First-principles data

At the r²SCAN+U+rVV10 level, ilmenite-type MnNaCl$_{3}$ (remark: the magnetic order is undecided) shows a maximum local moment m$_{max}$ of 4.49 μB, a μ_0M_s of 0.00 T and an energetic preference for ferromagnetism over the lowest-lying alternative ordering of 0.0 meV per magnetic atom.
At the r2SCAN meta-GGA level, Nb$_{3}$CoSe$_{6}$ (P6$_{3}$22, No. 182) shows a maximum local moment m$_{max}$ of 2.12 μB, a μ_0M_s of 0.00 T, a magnitude of the spin polarisation of the Fermi-level density of states of 0.00 % and an energetic preference for ferromagnetism over the lowest-lying alternative ordering of -16 meV per magnetic atom.
At the r2SCAN meta-GGA level, Th6Mn23-type Fe$_{23}$Lu$_{6}$ shows a maximum local moment m$_{max}$ of 2.84 μB, a μ_0M_s of 1.49 T, a magnitude of the spin polarisation of the Fermi-level density of states of 9 % and an energetic preference for ferromagnetism over the lowest-lying alternative ordering of 58 meV per magnetic atom.
At the r²SCAN+U level, NiBa$_{2}$TeO$_{6}$ (Fm$\bar{3}$m, No. 225) shows a maximum local moment m$_{max}$ of 1.73 μB, a μ_0M_s of 0.00 T and an energetic preference for ferromagnetism over the lowest-lying alternative ordering of -25 meV per magnetic atom.
At the r2SCAN meta-GGA level, Ga$_{3}$Ni$_{4}$Sc$_{2}$ (R$\bar{3}$m, No. 166) (remark: the magnetic order is undecided) shows a maximum local moment m$_{max}$ of 0.42 μB, a μ_0M_s of 0.09 T, a magnitude of the spin polarisation of the Fermi-level density of states of 10 % and an energetic preference for ferromagnetism over the lowest-lying alternative ordering of 0.0 meV per magnetic atom.
According to r2SCAN meta-GGA, Co$_{2}$CaSi$_{3}$ (I4/mmm, No. 139) (remark: the magnetic order is undecided) has a maximum local moment m$_{max}$ of 0.12 μB, a μ_0M_s of 0.02 T, a magnitude of the spin polarisation of the Fermi-level density of states of 1 % and an energetic preference for ferromagnetism over the lowest-lying alternative ordering of 0.0 meV per magnetic atom.
According to OFR2, GaCoFe$_{2}$ (F$\bar{4}$3m, No. 216) has a maximum local moment m$_{max}$ of 2.57 μB, a μ_0M_s of 1.38 T, a magnitude of the spin polarisation of the Fermi-level density of states of 40 % and an energetic preference for ferromagnetism over the lowest-lying alternative ordering of 75 meV per magnetic atom. In the lab, GaCoFe2 (L2_1, Fm-3m) shows a saturation moment per atom of 1.27 μB.
According to r²SCAN+rVV10, VCs$_{2}$As$_{2}$ (Ibam, No. 72) (remark: the magnetic order is undecided) has a maximum local moment m$_{max}$ of 1.33 μB, a μ_0M_s of 0.00 T and an energetic preference for ferromagnetism over the lowest-lying alternative ordering of -1 meV per magnetic atom.
According to r2SCAN meta-GGA, RhFeLa$_{2}$Si$_{2}$ (P$\bar{4}$m2, No. 115) has a maximum local moment m$_{max}$ of 2.31 μB, a μ_0M_s of 0.00 T, a magnitude of the spin polarisation of the Fermi-level density of states of 0.00 % and an energetic preference for ferromagnetism over the lowest-lying alternative ordering of -21 meV per magnetic atom.
According to r2SCAN meta-GGA, LiPd5 (C2/m) (remark: the magnetic order is undecided) has a maximum local moment m$_{max}$ of 0.28 μB, a μ_0M_s of 0.16 T, a magnitude of the spin polarisation of the Fermi-level density of states of 41 % and an energetic preference for ferromagnetism over the lowest-lying alternative ordering of 3 meV per magnetic atom.
According to r²SCAN+U, Co$_{3}$P$_{4}$O$_{14}$ (P2$_{1}$/c, No. 14) has a maximum local moment m$_{max}$ of 3.04 μB, a μ_0M_s of 0.00 T and an energetic preference for ferromagnetism over the lowest-lying alternative ordering of -10 meV per magnetic atom.
At the r²SCAN+U level, Mn$_{2}$Ca$_{3}$Si$_{3}$O$_{12}$ (I4$_{1}$/a, No. 88) shows a maximum local moment m$_{max}$ of 3.38 μB, a μ_0M_s of 0.00 T and an energetic preference for ferromagnetism over the lowest-lying alternative ordering of -2 meV per magnetic atom.